First-principles data

crystal; space group; case; method; remark; energy of formation [eV]
orthorhombic Hf1 O8 Zr3; Pmm2, orthorhombic; H_i^0 center, 24 atoms per supercell, pure elements as reference; DFT (PBEsol); -; 2.65
tetragonal Cr1 N1; I4/mmm, tetragonal; Vac_N^0 center, 32-atom simulation cell, Cr-rich chemical potentials; DFT-LDA; -; -0.21
hexagonal Al1 Hf4 N3; P63/mmc, hexagonal; Al_N^0 center (site 1 of 2), 48 atoms per supercell, pure elements as reference; MACE-MPA-0 (machine-learned potential); -; 6.53
hexagonal Mo1 Se8 W3; P-6m2, hexagonal; Se_W^0 center (site 2 of 2), 36 atoms per supercell, pure elements as reference; DFT (PBE); doubtful: it includes the strain energy of another functional's geometry; 4.73
antifluorite Li2S; Fm-3m; neutral S vacancy, 48-atom cell, S-rich; DFT (PBEsol); -; 4.66
AgAl5S8; F-43m; neutral Ag-on-S antisite (next to 1 Ag and 3 Al), 28-atom cell, from the pure elements; DFT (PBEsol); doubtful: it includes the strain energy of another functional's geometry; 4.04
hexagonal Al2 S1 Se1; P-6m2, hexagonal; Al_Se^0 center, 32 atoms per supercell, pure elements as reference; PBE+D3(BJ); -; 4.14
orthorhombic Bi1 I1 Se1; Pnma, orthorhombic; Vac_I^0 center, 24 atoms per supercell, pure elements as reference; r²SCAN+D4; doubtful: it includes the strain energy of another functional's geometry; 2.35
tetragonal Ni1 P4 Si3; I-42m, tetragonal; Li_i^0 center, 32 atoms per supercell, pure elements as reference; PET-OMat-S (machine-learned potential); -; 0.34
orthorhombic O5 Ta2; Cmmm, orthorhombic; Vac_O^0 center (site 1 of 3), 28-atom simulation cell, Ta-rich chemical potentials; DFT-LDA; doubtful: it includes the strain energy of another functional's geometry; 2.00
rhombohedral Ga3 In1 S6; R3, rhombohedral; In_Ga^0 center (site 3 of 3), 30 atoms per supercell, pure elements as reference; DFT-LDA; doubtful: it includes the strain energy of another functional's geometry; -0.07
rhombohedral Al1 As6 Ga5; R3, rhombohedral; As_Ga^0 center (site 3 of 3), 48 atoms per supercell, pure elements as reference; r²SCAN+rVV10; doubtful: it includes the strain energy of another functional's geometry; 2.14
monoclinic As1 Nb2 P1; Cc, monoclinic; P_i^0 center, 32 atoms per supercell, pure elements as reference; r2SCAN meta-GGA; -; 3.02
InAl4P3As2; R3m; neutral Al-on-P antisite (next to 3 Al and 1 In), 40-atom cell, from the pure elements; DFT (PBEsol); doubtful: it includes the strain energy of another functional's geometry; 3.39
Hf1 Pt1 S6 Zr1; -; S_Pt^0 center in a sheet, 36 atoms per supercell, pure elements as reference; PET-MAD-S 1.6 (machine-learned potential); -; 2.23
orthorhombic Al6 As2 In1 P5; Imm2, orthorhombic; Vac_Al^0 center (site 2 of 6), 28 atoms per supercell, pure elements as reference; DFT (PBEsol); -; 4.91
Cr2O3; R-3c; neutral Cr vacancy, 40-atom cell, Cr-rich; DFT (PBEsol); -; 3.60
cubic Mn1 Ni2 Si1; Fm-3m, cubic; Vac_Si^0 center, 32 atoms per supercell, pure elements as reference; PET-OMat-S (machine-learned potential); -; 2.57
hexagonal Mo1 N4 Ta2 W1; P-6m2, hexagonal; Ta_W^0 center, 32 atoms per supercell, pure elements as reference; DFT-LDA; doubtful: it includes the strain energy of another functional's geometry; -2.16
Sn2Ge7Si7; C2; neutral Ge vacancy (site 1 of 4), 32-atom cell, from the pure elements; DFT (PBEsol); doubtful; 2.44
trigonal S1 Se1 Zn2; P3m1, trigonal; Se_S^0 center (site 2 of 3), 48 atoms per supercell, pure elements as reference; DFT (PBEsol); -; 0.31
monoclinic La1 O8 Ta2 Y1; C2, monoclinic; Vac_O^0 center (site 1 of 4), 24 atoms per supercell, pure elements as reference; AM05; doubtful: it includes the strain energy of another functional's geometry; 6.26
rhombohedral N1 O1 Ti1 Zr1; R3m, rhombohedral; Vac_Ti^0 center, 28 atoms per supercell, pure elements as reference; SevenNet-0 (machine-learned potential); -; 0.65
cubic C4 Si3 Sn1; P-43m, cubic; Si_C^0 center, 64 atoms per supercell, pure elements as reference; DFT (PBEsol); doubtful: it includes the strain energy of another functional's geometry; 2.85
rhombohedral S1 Te1 Zn2; R3m, rhombohedral; Vac_S^0 center, 28 atoms per supercell, pure elements as reference; DFT (PBEsol); -; 3.28
GaAl3O6; R-3; neutral Al vacancy (site 2 of 2), 40-atom cell, from the pure elements; PW91; doubtful: it includes the strain energy of another functional's geometry; 10.97
Ga2Al2N2AsP; P2; neutral O interstitial, 32-atom cell, from the pure elements; PBE+D3(BJ); doubtful: it includes the strain energy of another functional's geometry; -1.15
HfSiS; P4/nmm; neutral Si vacancy, under -1% of biaxial strain in the (001) plane, 24-atom cell, from the pure elements; MACE-MPA-0 (machine-learned potential); -; 1.68
monoclinic C1 Ge3 Si2; Cm, monoclinic; Vac_Si^0 center (next to 1 C), 36 atoms per supercell, pure elements as reference; MS2; doubtful: it includes the strain energy of another functional's geometry; 2.40
rock-salt PbSe; Fm-3m; neutral Pb vacancy, 32-atom cell, Se-rich; PET-OMat-S (machine-learned potential); -; 0.81
graphite (C); P63/mmc; neutral H interstitial, 36-atom cell, from the pure elements; DFT-LDA; doubtful: it includes the strain energy of another functional's geometry; 1.18
cubic Cd1 In4 Mg1 O8; F-43m, cubic; Mg_In^0 center, 28 atoms per supercell, pure elements as reference; MACE-MPA-0 (machine-learned potential); -; -1.31